Simulation summary

MgVO$_{2}$ (Fd-3m); HSE; computed E$_{g}$: 3.10 eV